DFT results

the sublimation 1/2 Mn2(C8H20O4Sb)4(s) → MnC16H40O8Sb2(g), molecular crystal, space group P-1, 1 formula unit per primitive cell by rev-vdW-DF2 (remark: this method missed its lab check on differences between like compounds; this functional's sublimation energies depend on the pseudopotentials) → electronic energy change on sublimation (no vibrational terms) 204.0 kJ/mol, ΔH_sub(298 K) estimated as ΔE_static − 2RT 199.0 kJ/mol
solid Mo(C9H14N2)(CO)5 (C9H14N2 has SMILES C=CCN1[C-]=[N+](CC=C)CC1), molecular crystal, space group P21/c, 4 formula units per primitive cell, hypothetical packing copied from the W analogue by r2SCAN+rVV10//rev-vdW-DF2 (remark: the same calculation in rev-vdW-DF2 missed its lab check on differences between like compounds) → electronic energy change on sublimation (no vibrational terms) 138.1 kJ/mol, enthalpy of sublimation at 298 K 132.8 kJ/mol
solid Ni(thd)2(phen), molecular crystal, space group P-1, 2 formula units per primitive cell, an ordered model of a disordered crystal by PBE0-D4//rev-vdW-DF2 (remark: the same calculation in rev-vdW-DF2 missed its lab check on differences between like compounds) → electronic energy change on sublimation (no vibrational terms) 170.2 kJ/mol, ΔH_sub(298 K) estimated as ΔE_static − 2RT 165.3 kJ/mol, D4 dispersion contribution to the static sublimation energy 194.8 kJ/mol
sublimation 1/2 Ga2(C12H27O4Si)2(Me)4(s) → GaC14H33O4Si(g) (C12H27O4Si has SMILES CC(C)(C)O[Si]([O-])(OC(C)(C)C)OC(C)(C)C), molecular crystal, space group Pnn2, 2 formula units per primitive cell, hypothetical packing copied from the Al analogue by PBE0-D4//rev-vdW-DF2 (remark: the same calculation in rev-vdW-DF2 missed its lab check on differences between like compounds) → electronic energy change on sublimation (no vibrational terms) 150.5 kJ/mol, ΔH_sub(298 K) estimated as ΔE_static − 2RT 145.6 kJ/mol